DFT results

[r²SCAN+U] Ag2MnAuCl8 in No. 2: asymmetry parameter of the electric field gradient at Ag = 0.34, EFG tensor eigenvalue Vzz for Mn = 3.91 ×10²¹ V/m², abs(CQ) for Mn = 31.2 MHz, highest nuclear quadrupole resonance frequency of manganese = 8.98 MHz
[r²SCAN with spin–orbit coupling] V3MoCr2 in No. 123: orbital contribution to the Cr magnetic moment with spins oriented along the c axis = -0.010 μ_B, mL(Cr) with spins along the a direction = -0.009 μ_B
[r²SCAN+rVV10] C5H9AuBr3N in Pnma, 197Au Mössbauer spectrum: QS(Au) = -2.36 mm/s, EFG tensor eigenvalue Vzz for Au = -21.5 ×10²¹ V/m², asymmetry parameter of the electric field gradient at Au = 0.46
[r²SCAN with spin–orbit coupling] Mn6FeSnN2 in P4/mmm: orbital contribution to the Fe magnetic moment with spins oriented along the c axis = 0.053 μ_B, orbital contribution to the Sn magnetic moment with spins oriented along the c axis = 0.002 μ_B, mL(Fe) with spins along the a direction = 0.054 μ_B, mL(Sn) with spins along the a direction = 0.000 μ_B
[r²SCAN] Ba2PtAu in P21/m: EFG tensor eigenvalue Vzz for Pt = 10.4 ×10²¹ V/m², asymmetry parameter of the electric field gradient at Pt = 0.07, EFG tensor eigenvalue Vzz for Au = 17.4 ×10²¹ V/m², asymmetry parameter of the electric field gradient at Au = 0.33, abs(CQ) for Au = 230 MHz, highest nuclear quadrupole resonance frequency of gold = 117 MHz
[r²SCAN with spin–orbit coupling] VMn6Ge in No. 123: magneto-crystalline anisotropy energy density K_MCA = -0.026 MJ/m³, magneto-crystalline anisotropy energy E_MCA = -0.0027 meV per magnetic atom
[r²SCAN] Y6Mg5Au in No. 65, 197Au Mössbauer spectrum: QS(Au) = 0.65 mm/s, EFG tensor eigenvalue Vzz for Au = 5.29 ×10²¹ V/m², asymmetry parameter of the electric field gradient at Au = 1
[r²SCAN with spin–orbit coupling] YAgSn2Se4 in No. 10 (remark: The undoped crystal's own electrons and holes change the coefficient by 10 μV/K or more up to 10¹⁸ per cm³ at 600 K and up to 10¹⁹ at 900 K, and the second set's often at heavier doping and lower temperature too. Those values hang on the gap, and on giving electrons and holes the same relaxation time. r2SCAN usually makes a gap too narrow. HSE06 gives these bands a gap of 0.90 eV): undoped Seebeck coefficient at 600 K in the density-of-states scattering model = 9 μV/K
[r²SCAN+rVV10] C10H10AuCl5N2 in No. 72: abs(CQ) for Au = 24.0 MHz, highest nuclear quadrupole resonance frequency of gold = 12.4 MHz
[r²SCAN with HSE06 band edges] rutile SnO2, B interstitial, in the growth regime where the defect forms most readily (remark: further charges may be stable): defect formation enthalpy with the Fermi energy at midgap = -1.63 eV
[r²SCAN with spin–orbit coupling] 10H-SiC in P3m1, holes: thermopower S with 1e+18 carriers/cm³ at 600 K = 692 μV/K, thermopower S with 1e+19 carriers/cm³ at 600 K = 494 μV/K, thermopower S with 1e+20 carriers/cm³ at 600 K = 298 μV/K, thermopower S with 1e+21 carriers/cm³ at 600 K = 120 μV/K
[r²SCAN with HSE06 band edges] Sc11Nb3O24 in No. 1, substitutional Cl impurity at the O site, 1a site (0.4, 0.37, 0.58), most favorable growth conditions for the defect (remark: further charges may be stable): formation energy E_f of the defect with charge +1 for a Fermi level at the top of the valence band = -1.70 eV
[HSE] Si40N40O20 glass (at.%), holes trapped by the film itself (remark: this method failed its lab check in oxides; a learned potential made the glass; often metastable): standard deviation of the (+2/0) charge transition level above the VBM across sites = 0.43 eV
[r²SCAN] PtZn2Al in No. 59: EFG tensor eigenvalue Vzz for Pt = -3.87 ×10²¹ V/m², asymmetry parameter of the electric field gradient at Pt = 0.11
[r²SCAN with HSE06 band edges] Al2Sn(BO3)2F2 in No. 141, substitutional S impurity at the F site: charge-state transition level (+2/+1) referenced to the VBM = 0.18 eV
[r²SCAN] BaY2Mg9 in No. 166: G-modulus = 23.2 GPa, elastic modulus = 57.2 GPa, Poisson's ratio (μ) = 0.23, K = 36.0 GPa, universal elastic anisotropy (AU) = 0.07